Calculated properties

WC gives SnSi5C6 (Pmm2) a hole mass (harmonic mean over directions) of 0.595 m_e.